[r2SCAN+rVV10] cubic Pb₂HfSnO₆ (Fm3̄m): calculated direct band gap = 2.915 eV
[DFT (PBE)] GeSb₂STe₃, sheet, +1.5% in-plane uniaxial strain perpendicular to the shortest lattice vector (remark: doubtful): E_vac − E_CBM = 4.56 eV